Calculated properties

With harmonic transition-state theory on RPBE//rev-vdW-DF2, we obtain for the reaction HfCpNCl2* → HfCpNCl* + Cl* on Hf/N-terminated HfN(100) a log10 of the forward rate constant in s⁻¹ (200 °C) of 11.6, a log10 of the forward rate constant in s⁻¹ (300 °C) of 11.7, a log10 of the forward rate constant in s⁻¹ (400 °C) of 11.8 and a log10 of the backward rate constant in s⁻¹ (300 °C, per site at unit coverages) of 6.7.

Calculations on the reaction WO2Cl2* + H* → WO2Cl* + HCl* on Si-terminated tetragonal WSi2(112) precovered with 7.2 H per nm² (1.24 nm² cell) with harmonic transition-state theory on rev-vdW-DF2 (remark: this method missed its lab check on clean surfaces' barriers; the layer rearranges into a higher form than its reference, and a lower one may exist; may be too fast, as any rise to the separated fragments isn't counted) yield a log10 of the forward rate constant in s⁻¹ (200 °C, per site at unit coverages) of -3.7, a log10 of the forward rate constant in s⁻¹ (300 °C, per site at unit coverages) of -0.7 and a log10 of the forward rate constant in s⁻¹ (400 °C, per site at unit coverages) of 1.5.

Calculations on the reaction HCO* → CH* + O* on Al/Co-terminated CoAl(110) precovered with 3.3 Al(CH3) per nm² (0.91 nm² cell) with harmonic transition-state theory on optB88-vdW//rev-vdW-DF2 (remark: the same calculation in rev-vdW-DF2 missed its lab check on clean surfaces' barriers; the program warned about an electronic state) yield a log10 of the forward rate constant in s⁻¹ (200 °C) of 8.0, a log10 of the forward rate constant in s⁻¹ (300 °C) of 8.9, a log10 of the forward rate constant in s⁻¹ (400 °C) of 9.5 and a log10 of the backward rate constant in s⁻¹ (300 °C, per site at unit coverages) of 1.2.

With harmonic transition-state theory on optB88-vdW//rev-vdW-DF2, we obtain for the reaction Rh(MeCp)(chd)* + O* → Rh(cyclo[C(CH2)CHCHCHCH])(chd)* + OH* on Rh(211) precovered with 7.9 O per nm² (1.78 nm² cell, chd: 1,3-cyclohexadiene) (remark: the same calculation in rev-vdW-DF2 missed its lab check on clean surfaces' barriers; the layer rearranges into a higher form than its reference, and a lower one may exist; an adsorbate's ring lies on the surface, and has nearly left its metal; may be too fast, as any rise to the separated fragments isn't counted) a log10 of the forward rate constant in s⁻¹ (200 °C, per site at unit coverages) of 5.3, a log10 of the forward rate constant in s⁻¹ (300 °C, per site at unit coverages) of 6.6 and a log10 of the forward rate constant in s⁻¹ (400 °C, per site at unit coverages) of 7.5.

With harmonic transition-state theory on rev-vdW-DF2, we obtain for the reaction AlH(CH3)2* → AlH(CH3)* + CH3* on Al-terminated RuAl(100) whose surface already holds 1.9 PF3 per nm² (1.07 nm² cell) (remark: this method missed its lab check on clean surfaces' barriers; it may split as it lands) a log10 of the forward rate constant in s⁻¹ (200 °C) of 5.0, a log10 of the forward rate constant in s⁻¹ (300 °C) of 6.5 and a log10 of the forward rate constant in s⁻¹ (400 °C) of 7.5.

With harmonic transition-state theory on rev-vdW-DF2, we obtain for the elementary step CH3CH(CH3)OH* → CH3CH(CH3)O* + H* over Ru(0001) in the presence of 1.3 adsorbed PhEt molecules per nm² (1.59 nm² cell, PhEt: ethylbenzene) (remark: this method missed its lab check on clean surfaces' barriers; may be too fast, as any rise to the separated fragments isn't counted) a log10 of the forward rate constant in s⁻¹ (200 °C) of 8.9, a log10 of the forward rate constant in s⁻¹ (300 °C) of 9.6 and a log10 of the forward rate constant in s⁻¹ (400 °C) of 10.1.

Calculations on the reaction AlCl3* → AlCl2* + Cl* on Al-terminated γ-TiAl(110) precovered with 4.4 N(CH3)2 per nm² (1.37 nm² cell) with harmonic transition-state theory on rev-vdW-DF2 (remark: this method missed its lab check on clean surfaces' barriers; the surface itself rearranges; the layer rearranges into a higher form than its reference, and a lower one may exist; the saddle has no imaginary mode on a rigid slab; may be too fast, as any rise to the separated fragments isn't counted) yield a log10 of the forward rate constant in s⁻¹ (200 °C) of 8.7, a log10 of the forward rate constant in s⁻¹ (300 °C) of 9.3 and a log10 of the forward rate constant in s⁻¹ (400 °C) of 9.7.

With harmonic transition-state theory on r²SCAN+rVV10//rev-vdW-DF2, we obtain for the reaction Al(CH3CH(CH2)CH3)* + H* → Al* + CH3CH(CH3)CH3* on Al/Cu-terminated θ-CuAl2(101) (remark: the same calculation in rev-vdW-DF2 missed its lab check on barriers) a log10 of the forward rate constant in s⁻¹ (200 °C, per site at unit coverages) of -4.8, a log10 of the forward rate constant in s⁻¹ (300 °C, per site at unit coverages) of -1.7, a log10 of the forward rate constant in s⁻¹ (400 °C, per site at unit coverages) of 0.5 and a log10 of the backward rate constant in s⁻¹ (300 °C, per site at unit coverages) of -1.5.

Calculations on the reaction TiBr4* + SiCl3* → TiBr3* + SiBrCl3* on Si/Ti-terminated C54-TiSi2(131) (axes a < b < c) with harmonic transition-state theory on r²SCAN+rVV10//rev-vdW-DF2 (remark: the same calculation in rev-vdW-DF2 missed its lab check on barriers; further bonds break past the saddle) yield a log10 of the forward rate constant in s⁻¹ (300 °C, per site at unit coverages) of -0.2 and a log10 of the forward rate constant in s⁻¹ (400 °C, per site at unit coverages) of 2.0.

Calculations on the reaction Ni(Me-amd)2* → Ni(Me-amd)* + Me-amd* on Al/Ni-terminated NiAl(110) precovered with 1.8 CH3CH(CH2)CH3 per nm² (1.64 nm² cell, Me-amd: N,N'-dimethylacetamidinate) with harmonic transition-state theory on r²SCAN+rVV10//rev-vdW-DF2 (remark: the same calculation in rev-vdW-DF2 missed its lab check on clean surfaces' barriers; may be too fast, as any rise to the separated fragments isn't counted) yield a log10 of the forward rate constant in s⁻¹ (200 °C) of 7.0, a log10 of the forward rate constant in s⁻¹ (300 °C) of 8.3, a log10 of the forward rate constant in s⁻¹ (400 °C) of 9.2 and a log10 of the reaction probability per collision from the gas (300 °C, if the layer doesn't block it) of 0.0.

With harmonic transition-state theory on RPBE//rev-vdW-DF2, we obtain for the elementary step PH2* + * → PH* + H* on Cu(111) a log10 of the forward rate constant in s⁻¹ (200 °C) of 7.0, a log10 of the forward rate constant in s⁻¹ (300 °C) of 8.0, a log10 of the forward rate constant in s⁻¹ (400 °C) of 8.7 and a log10 of the backward rate constant in s⁻¹ (300 °C, per site at unit coverages) of 8.2.

Calculations on the elementary step CH3C(CH)O* + * → CH3CCH* + O* on Ir(100) with harmonic transition-state theory on RPBE//rev-vdW-DF2 yield a log10 of the forward rate constant in s⁻¹ (200 °C) of 3.3, a log10 of the forward rate constant in s⁻¹ (300 °C) of 5.0, a log10 of the forward rate constant in s⁻¹ (400 °C) of 6.2 and a log10 of the backward rate constant in s⁻¹ (300 °C, per site at unit coverages) of 1.2.

Calculations on the CCHCHCC* fragmentation step giving CHCHC* + C2* on a Ti5Si3(0001) slab with an Si/Ti mixed termination with harmonic transition-state theory on rev-vdW-DF2 (remark: this method missed its lab check on barriers; the program warned about an electronic state) yield a log10 of the forward rate constant in s⁻¹ (200 °C) of 2.7, a log10 of the forward rate constant in s⁻¹ (300 °C) of 4.5 and a log10 of the forward rate constant in s⁻¹ (400 °C) of 5.8.

With harmonic transition-state theory on r²SCAN+rVV10//rev-vdW-DF2, we obtain for the reaction ScBr3* + Si* → ScBr2* + SiBr* on Sc/Si-terminated ScSi(010) (axes c < a < b) (remark: the same calculation in rev-vdW-DF2 missed its lab check on barriers) a log10 of the forward rate constant in s⁻¹ (200 °C, per site at unit coverages) of -7.3, a log10 of the forward rate constant in s⁻¹ (300 °C, per site at unit coverages) of -3.8 and a log10 of the forward rate constant in s⁻¹ (400 °C, per site at unit coverages) of -1.3.

With harmonic transition-state theory on RPBE//rev-vdW-DF2, we obtain for the reaction Ni(CO)4* → Ni(CO)3* + CO* on Si-terminated NiSi2(111) precovered with 2.6 N(CH3)2 per nm² (1.15 nm² cell) (remark: an adsorbed state may be short-lived; may be too fast, as any rise to the separated fragments isn't counted; the reactant is unbound in this method, so this means little) a log10 of the forward rate constant in s⁻¹ (200 °C) of -8.5, a log10 of the forward rate constant in s⁻¹ (300 °C) of -5.1 and a log10 of the forward rate constant in s⁻¹ (400 °C) of -2.7.

Calculations on the reaction C2H2* → CHC* + H* on Al-terminated D023-ZrAl3(110) with harmonic transition-state theory on RPBE//rev-vdW-DF2 yield a log10 of the forward rate constant in s⁻¹ (200 °C) of -2.5, a log10 of the forward rate constant in s⁻¹ (300 °C) of 0.4, a log10 of the forward rate constant in s⁻¹ (400 °C) of 2.4, a log10 of the backward rate constant in s⁻¹ (300 °C, per site at unit coverages) of 6.3 and a log10 of the reaction probability per collision from the gas (300 °C) of -0.9.